CaNpAl4 (space group F-43m) was studied in DFT-r2SCAN, where its shear modulus equals 49.6 GPa and its Young modulus equals 120 GPa. MgNiAl2 (space group Cmcm) was studied in DFT-r2SCAN, where its shear modulus equals 51 GPa and its Young modulus equals 130 GPa. Within r2SCAN+rVV10, BaAgO2Br (space group Fmmm) is found to have a shear modulus of 19.2 GPa and a Young modulus of 51 GPa. SrAs2O6 (space group P63/mcm) was studied in DFT-r2SCAN, where its shear modulus equals 63 GPa and its Young modulus equals 161 GPa.